{"compound": "Pb2Ge3C", "space_group": "Cm", "method": "r²SCAN", "shortest distance from Pb to its first shell of neighbours [Å]": 2.319, "longest distance from Pb to its first shell of neighbours [Å]": 2.405}